Calculated properties

formula	space group	theory	remark	energy of mixing from Ac4N2O3 and Ac4N2Se3 in the C2/m structure [meV/atom]
Ac4N2SeO2	C2/m, No. 12	hybrid DFT (HSE06)	doubtful: it includes the strain energy of another functional's geometry	66.04